DFT results

Q: What does TASK give for CsCdI₃ [No. 194]?
A: The calculated bandgap is 3.2 eV.

Q: What does r²SCAN give for Sc₅HfC₄ [No. 12]?
A: The calculated bandgap is 0.0 eV.

Q: What does r²SCAN give for MoPd₇ [No. 12]?
A: The calculated bandgap is 0.0 eV.

Q: What does HSE give for MgCrVO₄ [No. 74]?
A: The calculated bandgap is 2.7 eV.

Task: estimate the HSE result for BiClF₂ [No. 11].
Answer: calculated bandgap 4.8 eV

Q: What does DD-RSH-CAM with spin-orbit coupling give for Cu2MgSiSe4 [Pmn21]?
A: The calculated bandgap is 2.8 eV.

Task: estimate the r²SCAN+rVV10 result for CuAu2AsSe4 [I-4].
Answer: calculated bandgap 0.0 eV

Q: What does r²SCAN give for Cu₃Ge [No. 221]?
A: The calculated bandgap is 0.0 eV.